Computed values

crystal; space group; case; theory; remark; electron effective mass m* [m₀]
GeSiN2O; Cc; -1.5% biaxial strain in the (010) plane; DFT-LDA; -; 0.48
B20 ruthenium monosilicide; -; -; DFT (PBE); doubtful: the gap is so narrow that the bands may be inverted; 1.01
Pb2GaNbO6; P4/mmm; +1% biaxial strain in the (100) plane; DFT (PBE); doubtful; 0.41
monoclinic HfO2; P21/c; -1.2% biaxial strain in the (001) plane; r2SCAN+rVV10; -; 1.35
ordered CdS0.75Se0.25; No. 156; ε_biax = -1.5% in the (0001) plane, all other strains zero; GLLB-SC; -; 0.15
CdSn2ZnO4; P4mm; -; r2SCAN+D3(BJ); -; 0.39
titanium tungsten oxide (TiWO5); No. 107; -; r2SCAN+rVV10; doubtful; 0.41
ordered In0.5Al1.5O3; No. 146; biaxial ε∥ = +1.6%, (0001) plane; DFT (PBE); -; 0.34
Al2AsO8Sb; No. 16; lattice fixed to that of Al2AsPO8; PBE+D3(BJ); -; 0.52
bismuth aluminum oxide (BiAlO3); No. 160; ε_biax = +3% in the (0001) plane, all other strains zero; mBJ; -; 0.40
cubic perovskite potassium trifluoromagnesate; No. 221; -; DFT (PBEsol); -; 0.51
zirconium tin sulfide (ZrSn3S8); -; two-dimensional crystal, +1.5% in-plane uniaxial strain perpendicular to the shortest lattice vector; DFT (PBE); -; 0.39